Calculations on orthorhombic TiMn2Pt3Sb3 [Imm2, No. 44] with r²SCAN+rVV10 yield a net magnetization of 1.00 μB per atom.
With r²SCAN+D4, we obtain for monoclinic (Se3S5)(Br2)2 [Cm, No. 8] a net magnetization of 0.00 μB per atom.
Calculations on cubic PuPt3 [Pm-3m, No. 221] with DFT (PBE) yield a net magnetization of 1.09 μB per atom.
Calculations on orthorhombic Ba3CuNiO5 [Pmmn, No. 59] with r²SCAN+U yield a net magnetization of 0.00 μB per atom.
Calculations on monoclinic praseodymium niobate with DFT (PBEsol) (remark: 4f moments left out) yield a net magnetization of 0.00 μB per atom.
Calculations on tetragonal boron oxyfluoride (BOF) [P42/m, No. 84] with r²SCAN+rVV10 yield a net magnetization of 0.00 μB per atom.
Calculations on rhombohedral Ni2MnTeO6 [R3, No. 146] with DFT (r2SCAN) yield a net magnetization of 0.10 μB per atom.
Calculations on ScRe2O6 [P21/c] with DFT (r2SCAN) yield a net magnetization of 0.00 μB per atom.